Calculated properties

formula & space group & system & measured & theory & remark & result \\
\hline
cubic perovskite caesium cadmium fluoride & Pm-3m, no. 221 & biaxially strained by +2% in the (111) plane & - & DFT-PBE & - & mean electron mass 0.41 m_e \\
BaSrHf2O6 & P4/mmm & at 10 GPa & - & DFT-PBE & - & lattice constant a 4.102 Å; lattice constant c 8.203 Å; density 8.155 g/cm³; mean distance to the nearest neighbour 2.212 Å; shortest distance from O to its first shell of neighbours 2.025 Å; longest distance from O to its first shell of neighbours 2.076 Å \\
Cu$_{2}$Co$_{3}$Ni$_{3}$ & R-3m, no. 166 & - & - & DFT-PBE & - & density 8.873 g/cm³; mean distance to the nearest neighbour 2.432 Å; lattice constant a 3.994 Å; lattice constant c 19.51 Å; mean distance from the Cu site to its 14 nearest neighbours 2.605 Å \\
rock-salt ScP & Fm-3m & - & - & DFT-PBE & - & bulk modulus 98 GPa \\
AlB3N4 & Imm2 & at 3 GPa & - & PBE+D3(BJ) & - & longest distance from Al to its first shell of neighbours 1.691 Å; change in volume -7.411 % \\
CoRhAl & P3m1 & - & - & DFT-PBE & - & density of states within about 0.2 eV of the Fermi level 0.883 states/eV per atom; mean Fermi velocity 2.958 10⁵ m/s; spin polarisation near the Fermi level -36.68 %; largest spin moment on one atom 0.990 μB \\
aluminium arsenide & - & -3% [111] uniaxial strain & - & DFT-PBEsol & - & energy relative to the unstrained cell 8.154 meV/atom; uniaxial stress, positive in tension -3.749 GPa \\
Ni$_{3}$Sn$_{2}$Bi$_{2}$ & Cm, no. 8 & +2% [100] uniaxial strain & - & DFT-PBE & - & density of states within about 0.2 eV of the Fermi level 0.519 states/eV per atom; energy relative to the unstrained cell 2.531 meV/atom; uniaxial stress, positive in tension 1.875 GPa \\
Pb$_{2}$SnTiO$_{6}$ & R3m, no. 160 & -0.8% [0001] uniaxial strain & - & PET-OMat-S (machine-learned potential) & - & energy relative to the unstrained cell 0.478 meV/atom; uniaxial stress, positive in tension -1.404 GPa \\
Cu$_{2}$HgSiTe$_{4}$ & Ama2, no. 40 & - & - & DFT (LDA) & - & shear modulus (Hill average) 23.32 GPa; Young's modulus (Hill average) 61.85 GPa; highest zone-centre vibration of the computed cell 346.9 cm⁻¹; energy relative to the I-42m order 26.63 meV/atom; Poisson's ratio (Hill average) 0.326; longitudinal speed of sound in a polycrystal 3.692 km/s \\
YScN$_{2}$ & P4/mmm, no. 123 & - & - & hybrid DFT (HSE06) & - & theoretical smallest direct gap 0.954 eV \\
PbZrO$_{2}$Se & P4/mmm, no. 123 & under 2.5 GPa & - & DFT-PBEsol & without LO-TO splitting & top optical phonon 437 cm-1 \\
TiTaAl$_{6}$ & Cmmm, no. 65 & biaxially strained by +1.5% in the (010) plane & - & DFT (r2SCAN) & - & lattice constant a 5.487 Å; lattice constant b 8.499 Å; lattice constant c 5.491 Å; density 5.067 g/cm³; mean distance to the nearest neighbour 2.741 Å; shortest distance from Ti to its first shell of neighbours 2.744 Å \\
Zr4CrC2N3 & I4/mmm & - & - & SCAN & - & density of states within about 0.2 eV of the Fermi level 0.273 states/eV per atom; spin polarisation near the Fermi level 14.95 %; largest spin moment on one atom 2.953 μB \\
titanium(III) nitride & - & - & shear modulus = 173 GPa (Brillouin scattering), Young's modulus = 450 GPa (298 K), C11 = 631 GPa (cubic), C12 = 165 GPa (cubic), C44 = 163 GPa (cubic), Poisson's ratio = 0.23 (298 K) & MACE-MPA-0 (machine-learned potential) & - & shear modulus (Hill average) 163.9 GPa; Young's modulus (Hill average) 401.4 GPa; elastic constant C11 542.8 GPa; elastic constant C12 92.25 GPa; elastic constant C44 132.3 GPa; Poisson's ratio (Hill average) 0.224 \\
W$_{2}$Zr$_{2}$S$_{5}$Se$_{3}$ & P3m1, no. 156 & - & - & rev-vdW-DF2 & - & theoretical band gap 0.00 eV \\